Simulation summary

MnRb2Br2Cl2 (space group Cmm2, orthorhombic), 2 + 2 superlattice by r2SCAN meta-GGA (remark: not the ground state; doubtful) => direction-averaged hole mass mh (harmonic mean) 0.575 m_0